Computed values

We ran r2SCAN on MgZrIrIn (F-43m) and found that its band gap pressure coefficient is 15.0 meV/GPa, its calculated hydrostatic deformation potential of the gap (dE_g/dlnV) is -2.10 eV, its calculated volume deformation potential of the minimum direct band gap is -2.52 eV and its bulk modulus under hydrostatic loading is 140 GPa.